compound	symmetry	functional	result
orthorhombic GeSi₅	Pmma, #51	Boltzmann equation in r2SCAN+rVV10	relative coherence contribution to the lattice thermal conductivity at 300 K (BTE, r2SCAN) 0.00 %; κL,max/κL,min at 300 K (r2SCAN, BTE) 2.14; r2SCAN BTE phonon thermal conductivity κph in the direction of poorest heat conduction at 300 K 32.75 W/(m K); average phonon linewidth-to-frequency ratio at 300 K from the Boltzmann transport equation with r2SCAN 0.30 %; average lattice thermal conductivity at 300 K (r2SCAN+rVV10) 55.6 W/(m K)
monoclinic AlGeO₃	C2/m, #12	HSE06 hybrid DFT	static dielectric constant 11.6